Simulation summary

1. MoSiZr(001) surface in Pnma, No. 62, 16.3 Å thick film: HSE03 calculated band gap E_g 0.00 eV
2. Cu3In4Ni5 in P3m1, No. 156, Pd substitutional on Cu (next to 5 In and 9 Ni), 1 out of 9: GAM (remark: doubtful: it includes the strain energy of another functional's geometry) substitution energy -0.63 eV